Calculated properties

HSE06 on r2SCAN geometries gives an In atom (neighbours O at 2.10, 2.11, 2.16, 2.17 and 2.21 Å; nearest metal Zn at 3.37 Å; 5.11 Å from the defect) at an O vacancy (charge +1; the missing O was bonded to 3 In; nearest metals In at 2.1 Å, In at 2.2 Å, In at 2.3 Å, Ga at 3.0 Å and Ga at 3.4 Å) in amorphous indium gallium zinc oxide with an atomic ratio of In:Ga:Zn = 3:2:1 (remark: not checked against measurements; a learned potential made the glass; it may ionize in a larger cell; this method's Ga and In couplings were 30 to 70% too small in two measured radicals; the isotropic part lacks core polarization; this form is never the stable one in HSE06) an isotropic hyperfine interaction with the indium-115 nucleus of 105 MHz, a principal hyperfine parameter A<sub>ii</sub> of ¹¹⁵In (smallest in magnitude) of 103 MHz, an intermediate-magnitude principal value of the ¹¹⁵In hyperfine tensor of 103 MHz and a ¹¹⁵In A-tensor principal value (largest by absolute value) of 109 MHz.

HSE06 on r2SCAN geometries predicts that an In atom (neighbours O at 2.03, 2.10, 2.11 and 2.13 Å; nearest metal Zn at 2.99 Å; 2.29 Å from the defect) at an O vacancy (charge +1; the missing O was bonded to 3 In; nearest metals In at 2.1 Å, In at 2.3 Å, In at 3.0 Å, Zn at 3.4 Å and Zn at 3.4 Å) in amorphous indium gallium zinc oxide with an atomic ratio of In:Ga:Zn = 3:1:2 (remark: not checked against measurements; a learned potential made the glass; it may ionize in a larger cell; this method's Ga and In couplings were 30 to 70% too small in two measured radicals; the isotropic part lacks core polarization; this form is never the stable one in HSE06) has an isotropic hyperfine interaction with the indium-115 nucleus of 483 MHz, a principal hyperfine parameter A<sub>ii</sub> of ¹¹⁵In (smallest in magnitude) of 464 MHz, an intermediate-magnitude principal value of the ¹¹⁵In hyperfine tensor of 469 MHz and a ¹¹⁵In A-tensor principal value (largest by absolute value) of 514 MHz.

LAK on r2SCAN geometries gives an In atom (neighbours O at 2.05, 2.13, 2.14, 2.15 and 2.27 Å; nearest metal Ga at 2.99 Å; 3.97 Å from the defect) at an O vacancy holding one H (charge 0; as H on metal; the missing O was bonded to 2 In and 1 Zn; nearest metals In at 1.8 Å, In at 2.0 Å, In at 2.6 Å, Ga at 3.2 Å and Ga at 3.3 Å) in a-InGaZnO<sub>4</sub> model prepared by cooling at 270 K/ps (remark: not checked against measurements; a learned potential made the glass; the isotropic part lacks core polarization; this form is never the stable one in HSE06) an isotropic hyperfine interaction with the indium-115 nucleus of 423 MHz, a principal hyperfine parameter A<sub>ii</sub> of ¹¹⁵In (smallest in magnitude) of 387 MHz, an intermediate-magnitude principal value of the ¹¹⁵In hyperfine tensor of 389 MHz and a ¹¹⁵In A-tensor principal value (largest by absolute value) of 492 MHz.

LAK on r2SCAN geometries predicts that an In atom (neighbours O at 2.06, 2.07, 2.10 and 2.13 Å; nearest metal Ga at 3.27 Å; 4.16 Å from the defect) at an O vacancy (charge +1; the missing O was bonded to 1 In, 1 Ga and 1 Zn; nearest metals In at 2.0 Å, Ga at 2.1 Å, Zn at 2.2 Å, Ga at 3.3 Å and Ga at 3.7 Å) in amorphous indium gallium zinc oxide with an atomic ratio of In:Ga:Zn = 1:4:1 (remark: not checked against measurements; a learned potential made the glass; the isotropic part lacks core polarization; this form is never the stable one in HSE06) has an isotropic hyperfine interaction with the indium-115 nucleus of 26.5 MHz, a principal hyperfine parameter A<sub>ii</sub> of ¹¹⁵In (smallest in magnitude) of 26.2 MHz, an intermediate-magnitude principal value of the ¹¹⁵In hyperfine tensor of 26.3 MHz and a ¹¹⁵In A-tensor principal value (largest by absolute value) of 27.1 MHz.